single In atom adsorbed at a close-packed step of Mo(110) by r²SCAN+rVV10 (remark: the slab's magnetism may be an artefact) → step-foot site energy referenced to the terrace -0.776 eV
isolated In adatom at the A step of stepped Hf(0001) (square microfacet) by r²SCAN+rVV10 (remark: the slab's magnetism may be an artefact) → step-foot site energy referenced to the terrace -0.611 eV
isolated Pd adatom at the A step of stepped Ru(0001) (square microfacet) by RPBE → step-foot site energy referenced to the terrace -0.795 eV
single Ni atom adsorbed at a close-packed step of W(110) by RPBE → step-foot site energy referenced to the terrace -0.295 eV
a single Au adatom at a close-packed step of Ir(100) by r²SCAN+rVV10 → step-foot site energy referenced to the terrace -0.174 eV
one Co adatom at the triangular-microfaceted B step of the Ag(111) surface by RPBE → step-foot site energy referenced to the terrace -0.515 eV
one Zn adatom at the triangular-microfaceted B step of the Ti(0001) surface by PBEsol → step-foot site energy referenced to the terrace -0.303 eV
one Ti adatom at the triangular-microfaceted B step of the Au(111) surface by r²SCAN+rVV10 (remark: a lower site may have been missed; the adatom is metastable, as it's lower once it enters or rearranges the surface) → step-foot site energy referenced to the terrace -0.915 eV
single Sb atom adsorbed at a close-packed step of Pt(100) by r²SCAN+rVV10 (remark: the program warned about an electronic state) → step-foot site energy referenced to the terrace 0.088 eV
one Al adatom at the triangular-microfaceted B step of the Re(0001) surface by PBEsol → step-foot site energy referenced to the terrace -0.702 eV